Simulation summary

## ordered PbSe0.75Te0.25 (space group Imm2), indium-for-lead substitution (site 2 of 3), 1 in every 16 substituted
PET-OMAD-S (machine-learned potential) results
substitution energy E_sub: 0.23 eV

## VB2 (space group P-3m1), tellurium-for-boron substitution, 1 in every 36 substituted
PET-MAD-S 1.6 (machine-learned potential) results
substitution energy E_sub: 11.26 eV

## Ta2WSe4Te2 (space group P3m1), sulfur-for-tellurium substitution (site 1 of 2), 1 in every 8 substituted
LDA results
remark: doubtful: it includes the strain energy of another functional's geometry
substitution energy E_sub: -1.58 eV

## AgGeTaO5 (space group C2/c), Na substituting for Ag, 1 in 4
HSE06 results
remark: doubtful: it includes the strain energy of another functional's geometry
substitution energy E_sub: -3.33 eV

## CsCl-type PdIn, silicon-for-palladium substitution, 1 in every 16 substituted
r²SCAN results
substitution energy E_sub: 2.76 eV

## As2Se3 (space group C2/m), tantalum-for-arsenic substitution (6-fold site), 1 in every 12 substituted
LDA results
remark: doubtful: it includes the strain energy of another functional's geometry
substitution energy E_sub: -0.60 eV

## K2LiBO3 (space group P1), P substituting for O (site 3 of 3), 1 in 18
SevenNet-0 (machine-learned potential) results
substitution energy E_sub: 5.02 eV

## Ag2CdSiS4 (space group Pmn21), bismuth-for-sulfur substitution (site 1 of 3), 1 in every 16 substituted
MACE-MPA-0+D3(BJ) (machine-learned potential) results
substitution energy E_sub: 2.33 eV

## ZrNb2VN4 (space group Pmm2), titanium-for-niobium substitution (site 1 of 2), 1 in every 8 substituted
HSE06 results
remark: doubtful: it includes the strain energy of another functional's geometry
substitution energy E_sub: -0.90 eV

## Ba2Au (space group P-3m1), nickel-for-gold substitution, 1 in every 9 substituted
MACE-MPA-0 (machine-learned potential) results
substitution energy E_sub: 1.67 eV

## Pt3S2Se2Te2 (space group P3m1), arsenic-for-selenium substitution (site 1 of 2), 1 in every 8 substituted
optB88-vdW results
remark: doubtful: it includes the strain energy of another functional's geometry
substitution energy E_sub: 0.36 eV

## orthorhombic La2CuO4, bismuth-for-copper substitution, 1 in every 4 substituted
HSE06 results
remark: doubtful: it includes the strain energy of another functional's geometry
substitution energy E_sub: 1.34 eV

## RuNi3Al4 (space group P4/mmm), platinum-for-nickel substitution (next to 8 Al and 6 Ni), 1 in every 12 substituted
r²SCAN results
substitution energy E_sub: -0.73 eV

## Au, substitutional arsenic atom, 1 in every 27 substituted
r2SCAN+SOC results
substitution energy E_sub: 0.80 eV

## SnPt3S5Te3 (space group P1), phosphorus-for-tellurium substitution (site 3 of 3), 1 in every 6 substituted
MACE-MPA-0 (machine-learned potential) results
remark: doubtful: it includes the strain energy of another functional's geometry
substitution energy E_sub: 0.39 eV

## ordered TaAs0.4P0.6 (space group P-6m2), sulfur-for-phosphorus substitution (site 2 of 2), 1 in every 9 substituted
PBEsol results
substitution energy E_sub: -0.14 eV

## skutterudite RhP3, iron-for-rhodium substitution, 1 in every 8 substituted
OFR2 results
remark: doubtful: it includes the strain energy of another functional's geometry
substitution energy E_sub: 0.67 eV

## Pt3In2 (space group P63/mmc), silicon-for-indium substitution (site 3 of 3), 1 in every 16 substituted
r²SCAN results
substitution energy E_sub: 0.23 eV

## Cu17In2 (space group R-3m), palladium-for-copper substitution (14-fold site), 1 in every 34 substituted
HSE06 results
substitution energy E_sub: -0.86 eV

## Sc2NO (space group R-3m), tungsten-for-scandium substitution, 1 in every 26 substituted
r2SCAN-L results
remark: doubtful: it includes the strain energy of another functional's geometry
substitution energy E_sub: 4.49 eV

## Ti2CrZn (space group P4/mmm), Mo substituting for Ti, 1 in 16
HSE06 results
substitution energy E_sub: 0.30 eV

## sudovikovite (PtSe2), tellurium-for-platinum substitution, 1 in every 9 substituted
SCAN+rVV10 results
substitution energy E_sub: 2.00 eV

## KNaEuNbO5 (space group P4/nmm), ruthenium-for-niobium substitution, 1 in every 4 substituted
r²SCAN results
substitution energy E_sub: 7.37 eV

## Sr5Au4Ge (space group P4/mmm), La substituting for Sr (site 3 of 3), 1 in 20
rMS-RPBEl results
remark: doubtful: it includes the strain energy of another functional's geometry
substitution energy E_sub: -0.41 eV

## β-B3Si, sulfur-for-boron substitution (site 2 of 4), 1 in every 48 substituted
r²SCAN results
substitution energy E_sub: 4.59 eV

## Mg3Cd2ZnS6 (space group P3m1), aluminum-for-zinc substitution, 1 in every 4 substituted
PET-OMat-S+D3(BJ) (machine-learned potential) results
substitution energy E_sub: -0.21 eV

## In5AlAs3Sb3 (space group Pm), Cd substituting for In (site 4 of 5), 1 in 10
LDA results
remark: doubtful: it includes the strain energy of another functional's geometry
substitution energy E_sub: 0.61 eV

## Ta4AuC2As (space group P-6m2), silicon-for-arsenic substitution, 1 in every 4 substituted
r²SCAN results
substitution energy E_sub: 0.45 eV

## Sb4Te3 (space group C2/m), tin-for-antimony substitution (site 4 of 4), 1 in every 24 substituted
r2SCAN+D3(BJ) results
substitution energy E_sub: -0.33 eV

## Sr5Ag2In (space group Fmmm), sodium-for-strontium substitution (9-fold site), 1 in every 20 substituted
r2SCAN+SOC results
remark: doubtful: it includes the strain energy of another functional's geometry
substitution energy E_sub: 0.47 eV

## AgAl5 (space group P4/mmm), tin-for-aluminum substitution (site 1 of 3), 1 in every 20 substituted
HSE06 results
substitution energy E_sub: 0.75 eV

## Pt2PdSi4 (space group R-3m), silver-for-platinum substitution, 1 in every 8 substituted
PET-OMat-S (machine-learned potential) results
substitution energy E_sub: 2.64 eV